Simulation summary

At the transition-state theory on r²SCAN+rVV10 level, the reaction [C4H9S]* + HfI4 → I* + [C4H9S]HfI3 at a full inhibitor layer of butanethiol (bound by BuSH → C4H9S* + ½ H2; 5.7 per nm²) on bare (0001) face of ruthenium (surface cell area 1.57 nm², p = 10 Pa) (remark: not checked against measurements; a higher saddle may lie on the way; an inhibitor lifts off the surface, over an unknown barrier; from a constrained structure, not a true saddle; includes a rearrangement of the surface; the separated products may be too high; the top may be a constrained point on the way into the layer; with estimated vibrations) shows a log10 of the net rate per site in s⁻¹, ignoring competing reactions (150 °C) of -25.8, a log10 of the net rate per site in s⁻¹, ignoring competing reactions (250 °C) of -21.2 and a log10 of the net rate per site in s⁻¹, ignoring competing reactions (350 °C) of -18.0. At the transition-state theory on rev-vdW-DF2//r²SCAN+rVV10 level, the reaction N-H* + MoO2Cl2 → N-MoO2Cl* + HCl at a full inhibitor layer of phenol (bound by phenol → C6H5O* + H*; 1.7 per nm²), less one molecule per cell, on NH2/NH-terminated amorphous Si3N4 (4.3 NH2/nm², 4.3 NH/nm²) (surface cell area 1.16 nm², p = 10 Pa) (remark: not checked against measurements; its edge-sharing tetrahedra may be unusually reactive; one patch of a glass that a learned potential made; the slab has a lower form; with estimated vibrations) shows a log10 of the net rate per site in s⁻¹, ignoring competing reactions (250 °C) of 1.6, a log10 of the net rate per site in s⁻¹, ignoring competing reactions (400 °C) of 0.9 and a log10 of the net rate per site in s⁻¹, ignoring competing reactions (550 °C) of 0.5. According to transition-state theory on ωB97M-V//r²SCAN+rVV10, the reaction O-H* + Ru(dmpd)2 → O-Ru(dmpd)* + Hdmpd (Ru(dmpd)2 = bis(2,4-dimethylpentadienyl)ruthenium) at a full inhibitor layer of (dimethylamino)trimethylsilane (bound by SiMe3(NMe2) + H* → SiC3H9* + C2H7N; 0.7 per nm²) on methylated amorphous SiO2 with 2.8 Si-CH3/nm² and 1.4 OH/nm² (model of SiOCH) (surface cell area 1.45 nm², p = 10 Pa) (remark: not checked against measurements; one patch of a glass that a learned potential made; the slab may have a lower form; with estimated vibrations) has a log10 of the net rate per site in s⁻¹, ignoring competing reactions (150 °C) of -13.2, a log10 of the net rate per site in s⁻¹, ignoring competing reactions (250 °C) of -10.9 and a log10 of the net rate per site in s⁻¹, ignoring competing reactions (350 °C) of -9.3. According to transition-state theory on rev-vdW-DF2//r²SCAN+rVV10, the reaction Hf(NMe2)4 → HfC8H24N4(H)* (in which the surface's O-H bond parts, with what it took from the surface in brackets; Hf(NMe2)4 = tetrakis(dimethylamido)hafnium) at a full inhibitor layer of butylphosphonic acid (bound by BuPO3H2 + OH* → PC4H10O3* + H2O; 3.3 per nm²) on amorphous HfO2 with 6.7 OH/nm² (surface cell area 1.19 nm², p = 10 Pa) (remark: not checked against measurements; a product has no bond to the surface, and might desorb; an unconfirmed saddle; one patch of a glass that a learned potential made; the product can fall back, so it assumes a further step that takes 1 s; with estimated vibrations) has a log10 of the net rate per site in s⁻¹, ignoring competing reactions (150 °C) of -27.1, a log10 of the net rate per site in s⁻¹, ignoring competing reactions (250 °C) of -25.9 and a log10 of the net rate per site in s⁻¹, ignoring competing reactions (350 °C) of -25.1. At the transition-state theory on ωB97M-V//r²SCAN+rVV10 level, the reaction O-H* + Mo(NtBu)2(NMe2)2 → O-Mo(NtBu)2(NMe2)* + HNMe2 (Mo(NtBu)2(NMe2)2 = bis(tert-butylimido)bis(dimethylamido)molybdenum) at a full inhibitor layer of bis(dimethylamino)dimethylsilane (bound by SiMe2(NMe2)2 + H* → SiC4H12N* + C2H7N; 1.8 per nm²) on amorphous Al2O3 with 7.2 OH per nm² (1.11 nm² cell, gas at 10 Pa) (remark: not checked against measurements; an unconfirmed saddle; crowded by its periodic images; one patch of a glass that a learned potential made; the separated products may be too high; the slab has a lower form; with estimated vibrations) shows a log10 of the net rate per site in s⁻¹, ignoring competing reactions (150 °C) of -10.3, a log10 of the net rate per site in s⁻¹, ignoring competing reactions (250 °C) of -9.6 and a log10 of the net rate per site in s⁻¹, ignoring competing reactions (350 °C) of -9.1. According to transition-state theory on rev-vdW-DF2//r²SCAN+rVV10, the reaction Hf(NMe2)4 → C8H23HfN4* + H* (by C-H scission; Hf(NMe2)4 = tetrakis(dimethylamido)hafnium) at a full inhibitor layer of 2,2,6,6-tetramethyl-3,5-heptanedione (enol) (bound by Hthd → C11H19O2* + ½ H2; 1.3 per nm²) on bare W(110) (1.48 nm² cell, gas at 10 Pa) (remark: not checked against measurements; assumes that the H is carried off; other bonds change too; with estimated vibrations) has a log10 of the net rate per site in s⁻¹, ignoring competing reactions (150 °C) of -9.5, a log10 of the net rate per site in s⁻¹, ignoring competing reactions (250 °C) of -9.0 and a log10 of the net rate per site in s⁻¹, ignoring competing reactions (350 °C) of -8.6.